Calculated properties

According to B3LYP-D4/C-PCM with 12 explicit outer waters, the aqueous [As(C3H3O4)(OH)2] complex (trigonal pyramidal, singlet, ligand bound by 1 carboxyl O, protonated at carboxyl O; ligand, in any protonation state: malonate) has a mean bond length from As to the ligand's carboxyl O of 1.951 Å, a mean bond length from As to hydroxide of 1.779 Å, a number of hydrogen bonds donated to the outer waters of 2 and a number of hydrogen bonds accepted from the outer waters of 3.